Computed values

formula; symmetry; system; method; remark; result
Sr4NiPt; R-3m; wavelength: 633, thickness: 10; PBEsol, from the optical spectrum; -; intraband plasma energy ħω_p 2.49 eV
CsNaHfF6; F-43m; -; r²SCAN+rVV10; without LO-TO splitting; highest phonon wavenumber at q = 0 (without LO–TO splitting) 589 cm-1
BaBeB2O5; C2; -; r²SCAN+rVV10; -; computed E_gap 5.78 eV
Y2ZnO2Se2; P42/nmc; temperature: 300; Boltzmann equation in PET-MAD, on a structure that the potential relaxed and DFT didn't; -; "fractional contribution of the wave-like channel to κ_ph at T = 300 K from the BTE using a machine-learning potential (MLP) 4 %; relative weight of the four-phonon channel in the scattering of phonons that carry heat, from MLIP-based Boltzmann transport at 300 K 9 %; phonon MFP at 50% of cumulative κ_L at 300 K from the Boltzmann transport equation with an MLIP 12.6 nm"
KAgSc2O4; P-3m1; start: r²SCAN; GW (G0W0@r²SCAN); -; computed E_gap 4.50 eV
LiC8; P-3m1; -; r²SCAN+rVV10; -; formation enthalpy 0.05 eV per atom
InGaI2; Amm2; -; HSE06; -; computed E_gap 1.71 eV
Li2MgGa2; R-3m; -; PBEsol; -; atomic volume 15.9 A^3/atom